Computed values

We ran PBE+D3(BJ) on Al4TeSe2S (P3m1) (+2.25% shear strain between [1-100] and [0001]) and found that its strain energy Es is 0.393 meV per atom and its τ_shear is 0.215 GPa.

We ran DFT-r2SCAN on In2AlAs2Sb (Imm2, #44) (uniaxial [001] strain of -1.2%) and found that its longest Al bond length in the first coordination shell is 2.652 Å and its mean transverse strain ε_trans is 0.412 %.